Computed values

| compound | space group | theory | result |
|---|---|---|---|
| MoSbOF9 | P21/c | r2SCAN+rVV10 | mean phonon frequency (Mo) 281 cm-1; mean phonon frequency (Sb) 243 cm-1; mean phonon frequency (O) 471 cm-1; mean phonon frequency (F) 325 cm-1 |
| Ta2O5 | Pmmn | r2SCAN | mean phonon frequency (Ta) 189 cm-1; mean phonon frequency (O) 439 cm-1 |
| Co5Ge | Cmmm, no. 65 | r2SCAN | mean phonon frequency (Co) 197 cm-1; mean phonon frequency (Ge) 172 cm-1 |
| Li2EuSiO4 | P3121 | r2SCAN | mean phonon frequency 425 cm-1; Debye temperature of the mean phonon frequency 815 K; widest phonon gap 218 cm-1; zero point energy 79.0 meV/atom; isochoric specific heat at 298 K 0.544 J/(g K) |
| CuZn2AlSe4 | I-42m, no. 121 | r2SCAN | mean phonon frequency (Cu) 116 cm-1; mean phonon frequency (Zn) 145 cm-1; mean phonon frequency (Al) 312 cm-1; mean phonon frequency (Se) 162 cm-1 |
| Ba6TeS5 | C2/m, no. 12 | r2SCAN+rVV10 | mean phonon frequency (Ba) 87 cm-1; mean phonon frequency (Te) 96 cm-1; mean phonon frequency (S) 170 cm-1 |
| calcium iodide (CaI2) | P-3m1, no. 164 | r2SCAN+rVV10 | mean phonon frequency (Ca) 165 cm-1; mean phonon frequency (I) 72 cm-1 |
| FeOCl-type titanium nitride iodide | - | r2SCAN+rVV10 | mean phonon frequency (Ti) 262 cm-1; mean phonon frequency (N) 504 cm-1; mean phonon frequency (I) 93 cm-1 |
| AgIrCl6 | C2, no. 5 | r2SCAN+rVV10 | mean phonon frequency 177 cm-1; Debye temperature of the mean phonon frequency 340 K; widest phonon gap 32 cm-1; zero point energy 33.0 meV/atom; isochoric specific heat at 298 K 0.361 J/(g K) |
| Sr2VN3 | C2/c, no. 15 | r2SCAN | mean phonon frequency (Sr) 132 cm-1; mean phonon frequency (V) 397 cm-1; mean phonon frequency (N) 450 cm-1 |
| Cs3Ir2H9 | P6_3/mmc, no. 194 | r2SCAN | mean phonon frequency (Cs) 55 cm-1; mean phonon frequency (Ir) 108 cm-1; mean phonon frequency (H) 1110 cm-1 |
| NiGaV3Se8 | R3m | r2SCAN | mean phonon frequency (Ni) 165 cm-1; mean phonon frequency (Ga) 174 cm-1; mean phonon frequency (V) 210 cm-1; mean phonon frequency (Se) 152 cm-1 |
| pyrochlore praseodymium ruthenate | - | r2SCAN | mean phonon frequency (Pr) 133 cm-1; mean phonon frequency (Ru) 230 cm-1; mean phonon frequency (O) 415 cm-1 |
| AuScS2 | R-3m, no. 166 | r2SCAN | mean phonon frequency (Au) 68 cm-1; mean phonon frequency (Sc) 207 cm-1; mean phonon frequency (S) 266 cm-1 |
| CoWO3F2 | Cmcm, no. 63 | r2SCAN+U | mean phonon frequency (Co) 190 cm-1; mean phonon frequency (W) 210 cm-1; mean phonon frequency (O) 482 cm-1; mean phonon frequency (F) 287 cm-1 |
| BaLaCuS3 | Pnma, no. 62 | r2SCAN+rVV10 | mean phonon frequency (Ba) 90 cm-1; mean phonon frequency (La) 116 cm-1; mean phonon frequency (Cu) 111 cm-1; mean phonon frequency (S) 223 cm-1 |
| CsKSiSeS2 | C2/m | r2SCAN+rVV10 | mean phonon frequency (Cs) 59 cm-1; mean phonon frequency (K) 101 cm-1; mean phonon frequency (Si) 379 cm-1; mean phonon frequency (Se) 120 cm-1; mean phonon frequency (S) 226 cm-1 |
| Sr2Ni(SeO3)3 | P-1 | r2SCAN+U | mean phonon frequency (Sr) 126 cm-1; mean phonon frequency (Ni) 209 cm-1; mean phonon frequency (Se) 259 cm-1; mean phonon frequency (O) 419 cm-1 |
| Li2B6O9F2 | Cc, no. 9 | r2SCAN | mean phonon frequency (Li) 332 cm-1; mean phonon frequency (B) 917 cm-1; mean phonon frequency (O) 583 cm-1; mean phonon frequency (F) 353 cm-1 |
| hafnium triselenide (HfSe3) | P2_1/m, no. 11 | r2SCAN+rVV10 | mean phonon frequency (Hf) 126 cm-1; mean phonon frequency (Se) 152 cm-1 |
| FeSi4P4 | P1, no. 1 | r2SCAN | mean phonon frequency (Fe) 282 cm-1; mean phonon frequency (Si) 344 cm-1; mean phonon frequency (P) 337 cm-1 |
| Ba2MgIrO6 | Fm-3m | r2SCAN | mean phonon frequency (Ba) 113 cm-1; mean phonon frequency (Mg) 292 cm-1; mean phonon frequency (Ir) 206 cm-1; mean phonon frequency (O) 406 cm-1 |
| beta-bismuth trifluoride | - | r2SCAN | mean phonon frequency (Bi) 105 cm-1; mean phonon frequency (F) 237 cm-1 |
| scandium formate (Sc(HCO2)3) | R-3c, no. 167 | r2SCAN+rVV10 | mean phonon frequency (Sc) 276 cm-1; mean phonon frequency (H) 1646 cm-1; mean phonon frequency (C) 922 cm-1; mean phonon frequency (O) 464 cm-1 |